We ran LDA on SnS-structured monolayer SnSe (subjected to -1% biaxial strain, after structural optimization of a polar input geometry) (remark: not checked against measurements; it has no polar well) and found that its lattice constant along the armchair axis is 4.155 Å, its lattice constant along the zigzag axis is 4.156 Å, its thickness between its outer atomic planes is 2.73 Å, its polar displacement of the metals along the armchair axis is -0.002 Å, its 2D stress along the armchair axis (positive if tensile) is -0.96 N/m and its 2D stress along the zigzag axis (positive if tensile) is -0.95 N/m.
When SnS-structured monolayer GeS (subjected to -4% biaxial strain, after structural optimization of a polar input geometry) is calculated with r2SCAN+rVV10 (remark: not checked against measurements), the lattice constant along the armchair axis is 4.412 Å, the lattice constant along the zigzag axis is 3.393 Å, the thickness between its outer atomic planes is 2.66 Å, the polar displacement of the metals along the armchair axis is 0.584 Å, the 2D stress along the armchair axis (positive if tensile) is -2.06 N/m and the 2D stress along the zigzag axis (positive if tensile) is -3.73 N/m.
We ran GGA-PBEsol on 2D SnS (monolayer, SnS prototype) (under +2% uniaxial strain along the armchair direction, zigzag lattice constant fixed, relaxed from a polar initial structure) (remark: not checked against measurements) and found that its lattice constant along the armchair axis is 4.170 Å, its lattice constant along the zigzag axis is 4.045 Å, its thickness between its outer atomic planes is 2.81 Å, its polar displacement of the metals along the armchair axis is 0.229 Å, its in-plane 2D polarization is 206 pC/m and its effective charge of a metal atom over its polar displacement is 4.8 e.
When an SnS-type monolayer of GeSe (at -2% strain along the armchair axis with the other axis held, relaxed from a polar start) is calculated with r2SCAN+rVV10 (remark: not checked against measurements), the lattice constant along the armchair axis is 4.523 Å, the lattice constant along the zigzag axis is 3.772 Å, the thickness between its outer atomic planes is 2.57 Å, the polar displacement of the metals along the armchair axis is 0.529 Å, the in-plane 2D polarization is 484 pC/m and the effective charge of a metal atom over its polar displacement is 4.9 e.
We ran r²SCAN on an SnS-type monolayer of SnTe (at -2% strain along the armchair axis with the other axis held, relaxed from a polar start) (remark: not checked against measurements) and found that its lattice constant along the armchair axis is 4.596 Å, its lattice constant along the zigzag axis is 4.505 Å, its thickness between its outer atomic planes is 3.05 Å, its polar displacement of the metals along the armchair axis is 0.219 Å, its in-plane 2D polarization is 222 pC/m and its effective charge of a metal atom over its polar displacement is 6.5 e.